First-principles data

Compound  Space group  System  Method  Shortest interatomic distance from Ge in the bulk crystal (charge state +1) [Å]  Löwdin partial charge of Ge in the bulk for the +1 charge state [e]
boron arsenide  F-43m, no. 216  Ge on B's site at the As core of the 90° Shockley partial, Burgers vector 1/6⟨112⟩, line along ⟨110⟩, glide plane (111), core structure: glide set, with the double-period reconstruction, one defect per 13.5 Å of line  r2SCAN meta-GGA  2.32  0.14